Calculated properties

a-InGaZnO (In:Ga:Zn = 2:1:1) (defects: none) was studied in LAK ΔSCF on r2SCAN geometries (remark: such values missed their lab check; a learned potential made the glass), where its change in the mean binding-energy difference O 1s minus Ga 2p relative to crystalline β-Ga2O3, mean over 8 quenched samples equals -0.36 eV, its change in the average O 1s minus Ga 2p core-level binding-energy separation with respect to crystalline β-Ga2O3, lowest value among 8 quenched samples equals -0.46 eV, its sample-minus-crystalline β-Ga2O3 shift in the mean O 1s − Ga 2p binding-energy difference, max over 8 quenched samples equals -0.24 eV, its 1σ of Δ⟨EB(O 1s) − EB(Ga 2p)⟩ over 8 quenched samples equals 0.07 eV, its Δ⟨BE(O 1s) − BE(In 3d)⟩ vs crystalline In2O3, mean of 8 quenched samples equals 0.03 eV and its Δ(mean ΔBE O 1s − In 3d) vs crystalline In2O3, lowest among 8 quenched samples equals -0.03 eV. Within HSE06 ΔSCF on r2SCAN geometries, gallium zinc oxide (amorphous, 2 Ga per 1 Zn) (melt-quench model no. 8, without defects) (remark: such values missed their lab check; a learned potential made the glass) is found to have a change in the mean core-level separation Eb(O 1s) − Eb(Ga 2p) compared with the β-Ga2O3 crystal of -0.06 eV and a mean O 1s − Zn 2p core-level binding energy difference minus that of crystalline ZnO of 0.00 eV.